Compound & Space group & System & Theory & Reciprocal of the direction-averaged inverse hole effective mass [mₑ] & Strain energy [meV/atom] & Uniaxial stress σ (positive in tension) [GPa] \\
\hline
ordered GaSe$_{0.75}$S$_{0.25}$ & P6$_3$mc & uniaxial [1-100] strain of +2.4%, laterally clamped & rev-vdW-DF2 & 0.225 & 3.581 & 2.121 \\